Simulation summary

Si, pair made of substitutional aluminum and oxygen in an interstitial position, charge 0, spin 1/2, about Cs symmetry, nucleus: Si with 4 Si at 2.35 to 2.36 Å, 3.64 Å from the atom with the most spin by HSE06 hybrid DFT (remark: this charge is never the stable one; probably depends on the cell's size; sensitive to the k-mesh; the isotropic part lacks core polarization) => ²⁹Si HFC A_xx (principal value of smallest magnitude) -12.6 MHz, ²⁹Si hyperfine parameter A_2 (principal values ordered by magnitude) -13.5 MHz, largest-magnitude principal value of the ²⁹Si hyperfine tensor -35.2 MHz